First-principles data

hexagonal Ba3CoC3N3 (space group P63/m), electrons
functional: HSE06 with spin–orbit coupling
Seebeck coefficient (1e+18 cm⁻³ doping, 900 K): -620 uV/K
Seebeck coefficient (1e+19 cm⁻³ doping, 900 K): -468 uV/K
Seebeck coefficient (1e+20 cm⁻³ doping, 900 K): -277 uV/K
Seebeck coefficient (1e+21 cm⁻³ doping, 900 K): -125 uV/K

tetragonal Mn3Cr2Ti (space group P4/mmm)
functional: r2SCAN with spin–orbit coupling
mL(Cr) with spins along the c direction: -0.015 Bohr magnetons
titanium orbital moment m_orb for S ∥ a: -0.013 Bohr magnetons
chromium orbital moment m_orb for S ∥ a: -0.015 Bohr magnetons

monoclinic MnCaP4O12 (space group C2/c), at 300 K
functional: r2SCAN+U
90% thermal conductivity accumulation frequency at 100 nm grain size: 268 cm⁻¹

hexagonal CuS(0001)/orthorhombic InGaN2(010) [wurtzite (10-10)] junction
functional: r2SCAN+rVV10
remark: this method failed a lab check: work of separation
ideal work of separation: 1.37 J/m^2